crystal	method	remark	result
orthorhombic Bi2TeO5(100) grown on tetragonal BiOCl(001)	r2SCAN+rVV10	-	work of separation 0.275 J m-2; minimum distance across the interface d_min 3.15 angstrom; interfacial dipole shift 0.108 eV
orthorhombic KAuO2(011) grown on cubic Si(110)	r2SCAN+rVV10	-	work of separation 2.61 J m-2; minimum distance across the interface d_min 1.64 angstrom; interfacial dipole shift -1.05 eV
cubic CuAu3(100) grown on cubic ZnTe(100)	r2SCAN+rVV10	this method failed a lab check: work of separation	work of separation 1.43 J m-2
interface between Ag(111) and orthorhombic perovskite-type LaInO3(100)	r2SCAN+rVV10	this method failed a lab check: a work of adhesion's change between two substrates	work of separation 1.00 J m-2; work of adhesion (limited to the metal's work of cohesion) 1.00 J m-2; equilibrium contact angle 101 °